DFT results

SrIF (space group P4/nmm, No. 129) | r2SCAN+U, at the ground state's structure | predicted position of the Eu(II) 5d state below the host CB edge: 1.19 eV
CaF2 (space group Fm-3m) | r2SCAN+U, at the ground state's structure | predicted position of the Eu(II) 5d state below the host CB edge: 0.56 eV